MgZnPI, two-dimensional crystal, +2% uniaxial strain in its plane, at right angles to a shortest lattice vector; PBE+D3(BJ) (remark: doubtful); ionization energy: 3.2 eV
InGaSe3, two-dimensional crystal, +2% uniaxial strain in its plane, at right angles to a shortest lattice vector; LDA (remark: doubtful); ionization energy: 6.4 eV
molybdenum(IV) telluride (MoTe2), two-dimensional crystal; HSE06@PBE; ionization energy: 4.9 eV
MoTe4Br, two-dimensional crystal; PBEsol; ionization energy: 5.1 eV
TiZr2S4Se2, two-dimensional crystal; r2SCAN; ionization energy: 6.1 eV
HfSnS4, two-dimensional crystal; HSE06; ionization energy: 7.3 eV
CaCdCl4, sheet, +3% uniaxial strain in its plane, at right angles to a shortest lattice vector; r2SCAN; ionization energy: 8.4 eV
ZrSSe, two-dimensional crystal; HSE06@PBE (remark: doubtful); ionization energy: 6.4 eV